Simulation summary

a-Ti0.6Hf0.4O1.71N0.19/4H-SiC interface
functional: r²SCAN
remark: a learned potential made the glass
mass density of the insulator: 5.92 g cm⁻³
high-frequency dielectric constant of the insulator: 4.94

amorphous Ba0.6Zr0.4O1.4 on GaN
functional: r²SCAN
remark: a learned potential made the glass
mass density of the insulator: 5.02 g cm⁻³
high-frequency dielectric constant of the insulator: 3.52

a-Al0.5Ga0.5O1.09N0.27/GaN interface
functional: r²SCAN
remark: a learned potential made the glass
mass density of the insulator: 3.87 g cm⁻³
high-frequency dielectric constant of the insulator: 3.26

amorphous Mg0.6Be0.4O1 on GaN
functional: r²SCAN
remark: a learned potential made the glass
mass density of the insulator: 2.73 g cm⁻³
high-frequency dielectric constant of the insulator: 2.76

a-Nd0.6Hf0.4O1.7/4H-SiC interface
functional: r²SCAN
remark: a learned potential made the glass
mass density of the insulator: 7.60 g cm⁻³
high-frequency dielectric constant of the insulator: 4.06

amorphous BaO on 4H-SiC
functional: r²SCAN
remark: a learned potential made the glass
mass density of the insulator: 5.06 g cm⁻³
high-frequency dielectric constant of the insulator: 3.62

a-Al0.9B0.1O1.5/GaN interface
functional: r²SCAN
remark: a learned potential made the glass
mass density of the insulator: 2.74 g cm⁻³
high-frequency dielectric constant of the insulator: 2.55

amorphous CaHfO3 on 4H-SiC
functional: r²SCAN
remark: a learned potential made the glass
mass density of the insulator: 5.96 g cm⁻³
high-frequency dielectric constant of the insulator: 3.48

a-Al0.9Lu0.1O1.5/GaN interface
functional: r²SCAN
remark: a learned potential made the glass
mass density of the insulator: 3.74 g cm⁻³
high-frequency dielectric constant of the insulator: 2.77

amorphous Hf0.6Mg0.4O1.6 on 4H-SiC
functional: r²SCAN
remark: a learned potential made the glass
mass density of the insulator: 7.27 g cm⁻³
high-frequency dielectric constant of the insulator: 3.67

a-Ga0.8Si0.2O1.6/GaN interface
functional: r²SCAN
remark: a learned potential made the glass
mass density of the insulator: 4.23 g cm⁻³
high-frequency dielectric constant of the insulator: 2.98

a-TbO0.91N0.39/4H-SiC interface
functional: r²SCAN
remark: a learned potential made the glass
mass density of the insulator: 7.85 g cm⁻³
high-frequency dielectric constant of the insulator: 4.73

a-Si0.7Y0.3O1.59N0.18/GaN interface
functional: r²SCAN
remark: a learned potential made the glass
mass density of the insulator: 3.20 g cm⁻³
high-frequency dielectric constant of the insulator: 2.75

amorphous Al0.7Ta0.3O1.8 on 4H-SiC
functional: r²SCAN
remark: a learned potential made the glass
mass density of the insulator: 4.62 g cm⁻³
high-frequency dielectric constant of the insulator: 3.04

a-Sc0.6Ti0.4O1.7/4H-SiC interface
functional: r²SCAN
remark: a learned potential made the glass
mass density of the insulator: 3.52 g cm⁻³
high-frequency dielectric constant of the insulator: 4.29

a-Al2Hf2O7/4H-SiC interface
functional: r²SCAN
remark: a learned potential made the glass
mass density of the insulator: 6.54 g cm⁻³
high-frequency dielectric constant of the insulator: 3.52

a-Al0.9Sn0.1O1.55/GaN interface
functional: r²SCAN
remark: a learned potential made the glass
mass density of the insulator: 3.28 g cm⁻³
high-frequency dielectric constant of the insulator: 2.75

a-Al0.8La0.2O1.5/GaN interface
functional: r²SCAN
remark: a learned potential made the glass
mass density of the insulator: 3.72 g cm⁻³
high-frequency dielectric constant of the insulator: 2.94

a-Y2Zn2O5/4H-SiC interface
functional: r²SCAN
remark: a learned potential made the glass
mass density of the insulator: 5.14 g cm⁻³
high-frequency dielectric constant of the insulator: 3.82

a-Hf2Ta2O9/GaN interface
functional: r²SCAN
remark: a learned potential made the glass
mass density of the insulator: 7.56 g cm⁻³
high-frequency dielectric constant of the insulator: 3.90

a-AlO1.29N0.14/GaN interface
functional: r²SCAN
remark: a learned potential made the glass
mass density of the insulator: 2.98 g cm⁻³
high-frequency dielectric constant of the insulator: 2.84

a-Ti0.8Mg0.2O1.8/GaN interface
functional: r²SCAN
remark: a learned potential made the glass
mass density of the insulator: 3.31 g cm⁻³
high-frequency dielectric constant of the insulator: 4.33

a-Mg0.8Tb0.2O1.1/4H-SiC interface
functional: r²SCAN
remark: a learned potential made the glass
mass density of the insulator: 4.43 g cm⁻³
high-frequency dielectric constant of the insulator: 3.20

amorphous Hf2Ta2O9 on 4H-SiC
functional: r²SCAN
remark: a learned potential made the glass
mass density of the insulator: 7.56 g cm⁻³
high-frequency dielectric constant of the insulator: 3.90

a-Zr0.7Al0.3O1.59N0.18/GaN interface
functional: r²SCAN
remark: a learned potential made the glass
mass density of the insulator: 4.70 g cm⁻³
high-frequency dielectric constant of the insulator: 4.31

a-Si0.8Sc0.2O1.9/GaN interface
functional: r²SCAN
remark: a learned potential made the glass
mass density of the insulator: 2.40 g cm⁻³
high-frequency dielectric constant of the insulator: 2.38

a-La0.5Si0.5O1.27N0.32/GaN interface
functional: r²SCAN
remark: a learned potential made the glass
mass density of the insulator: 4.62 g cm⁻³
high-frequency dielectric constant of the insulator: 3.52

a-Sc0.6Hf0.4O1.7/GaN interface
functional: r²SCAN
remark: a learned potential made the glass
mass density of the insulator: 5.95 g cm⁻³
high-frequency dielectric constant of the insulator: 4.08

a-Y0.8P0.2O1.7/4H-SiC interface
functional: r²SCAN
remark: a learned potential made the glass
mass density of the insulator: 4.42 g cm⁻³
high-frequency dielectric constant of the insulator: 3.33

amorphous SrO on 4H-SiC
functional: r²SCAN
remark: a learned potential made the glass
mass density of the insulator: 4.12 g cm⁻³
high-frequency dielectric constant of the insulator: 3.25

a-Al2O3/4H-SiC interface
functional: r²SCAN
remark: a learned potential made the glass
mass density of the insulator: 2.84 g cm⁻³
high-frequency dielectric constant of the insulator: 2.61

amorphous Al2Hf2O7 on GaN
functional: r²SCAN
remark: a learned potential made the glass
mass density of the insulator: 6.54 g cm⁻³
high-frequency dielectric constant of the insulator: 3.52